{"formula": "YAgTeSe", "sg": "Cmm2", "xc": "MACE-MPA-0 (machine-learned potential)", "isotropic shear modulus μ (Hill approximation) [GPa]": 21.37, "Young's modulus (Voigt–Reuss–Hill average) [GPa]": 54.74, "Γ-point frequency of the computational cell's topmost phonon branch [cm-1]": 159.6, "Hill-averaged Poisson ratio": 0.281, "longitudinal sound velocity v_l (polycrystalline) [km s⁻¹]": 3.388, "polycrystalline shear wave velocity [km s⁻¹]": 1.871}
{"formula": "K₂N₃Br", "sg": "P4/mbm", "xc": "PBEsol", "isotropic shear modulus μ (Hill approximation) [GPa]": 11.34, "Young's modulus (Voigt–Reuss–Hill average) [GPa]": 28.63, "elastic constant C11 [GPa]": 39.88, "elastic constant C12 [GPa]": 18.39, "elastic constant C13 [GPa]": 7.34}